First-principles data

| crystal | symmetry | system | theory | remark | result |
|---|---|---|---|---|---|
| amorphous In-Ga-Zn oxide (In:Ga:Zn = 2:3:1) | - | O atom (neighbours Ga at 1.85 Å (which has 4 O), In at 2.09 Å (5 O), In at 2.17 Å (5 O); 2.74 Å from the defect) at an O vacancy with one H 3.4 Å away (charge -1; as H on metal; the missing O was bonded to 2 In, 1 Ga and 1 Zn; the metals nearest to the vacant site are In at 1.5 Å, In at 1.8 Å, In at 2.6 Å, In at 2.8 Å and Ga at 3.4 Å) | HSE06 ΔSCF on r²SCAN geometries | not checked against measurements; a learned potential made the glass; metals trap two of the electrons, and in HSE06 such forms are almost never as stable as charge +1; without the cell's charged background, about 0.2 eV higher per unit of positive charge | O 1s core-level shift (CLS) from the mean O binding energy in the pristine film 0.35 eV |
| splitting of surface-bound SiHCl3 into surface-bound SiHCl2 and Cl on the Co/Si-terminated (100) face of CoSi already carrying 20.5 adsorbed cobalt atoms per square nanometer | - | 1.17 nm² surface supercell | harmonic transition-state theory on rev-vdW-DF2 | this method missed its lab check on clean surfaces' barriers; further bonds break past the saddle | log10 of the reaction probability per gas-surface collision at 300 °C -0.3 |
| gas-phase oxidative-addition pathway from RuCl2(CO)2 + CH3CH2I to Ru(C2H5)Cl2I(CO)2 | - | - | transition-state theory with Eckart tunneling on PW6B95-D3(BJ)//ωB97X-D3(BJ) | the same calculation in ωB97M-V missed its lab check on rates; may be far slower at low pressure; backside and radical paths weren't searched | log₁₀ of the second-order rate constant (cm³ molecule⁻¹ s⁻¹) in the infinite-pressure limit at 100 °C -20.3; log₁₀ of the second-order rate constant (cm³ molecule⁻¹ s⁻¹) in the infinite-pressure limit at 200 °C -19.3; log₁₀ of the second-order rate constant (cm³ molecule⁻¹ s⁻¹) in the infinite-pressure limit at 300 °C -18.6; log₁₀ of the second-order rate constant (cm³ molecule⁻¹ s⁻¹) in the infinite-pressure limit at 400 °C -18.1 |
| wurtzite GaN | P63mc | Au on Ga's site, charge -2, no free-carrier scattering, 1e20 defects/cm³, 300 K, relaxation-time approximation | r²SCAN + T-matrix and Boltzmann transport | this method missed its lab check on dopants that give free carriers; the defect's scattering is probably a little low | vibrational frequency below which modes carry 50% of the phonon heat flux 3.4 THz; MFP at the 50% point of the phonon thermal conductivity accumulation function 97 nm |